Computed values

According to r2SCAN+rVV10, trigonal NiTe2(0001)/triclinic HfZrO4(101) [baddeleyite (-101)] has a shortest distance across of 2.23 Å and an interface dipole of -0.0686 eV.

According to r2SCAN+rVV10, cubic Ag(111)/cubic BAs(111)A, lattice match 3 has a shortest distance across of 2.25 Å and an interface dipole of 0.315 eV.

According to r2SCAN+rVV10, orthorhombic ZrSi2(001)/rhombohedral PrAlO3(10-14) has a shortest distance across of 1.78 Å and an interface dipole of 0.690 eV.

According to r2SCAN+rVV10, cubic Ta(110)/tetragonal BaMoO4(001), lattice match 2 has a shortest distance across of 1.94 Å and an interface dipole of 1.93 eV.

At the r2SCAN+rVV10 level, tetragonal InGaAs2(100) [zincblende (110)]/cubic AlSb(100) shows a shortest distance across of 2.40 Å and an interface dipole of -0.641 eV.

According to r2SCAN+rVV10, hexagonal MoS2(0001)/4H SiC(0001)A has a shortest distance across of 2.35 Å.

According to r2SCAN+rVV10, P-3m1 Sc2C(10-10) on I-43d Bi4Ge3O12(110) has a shortest distance across of 1.97 Å and an interface dipole of -1.45 eV.

At the r2SCAN+rVV10 level, orthorhombic CuTe(001)/orthorhombic CsCuO(110) shows a shortest distance across of 3.69 Å and an interface dipole of 2.97 eV.

At the r2SCAN+rVV10 level, tetragonal HfH2(101)/tetragonal AgInTe2(001) shows a shortest distance across of 2.54 Å and an interface dipole of -1.91 eV.

At the r2SCAN+rVV10 level, P63/mmc Mg(0001) on P63/mmc MoSe2(0001) shows a shortest distance across of 2.79 Å and an interface dipole of -0.626 eV.

At the r2SCAN+rVV10 level, P63/mmc Cd(10-10) on C2/c SrGa4O7(100) shows a shortest distance across of 2.19 Å and an interface dipole of -1.36 eV.

At the r2SCAN+rVV10 level, P-6m2 MoP(10-11) on P21/c As2Se3(010) shows a shortest distance across of 2.45 Å and an interface dipole of -0.700 eV.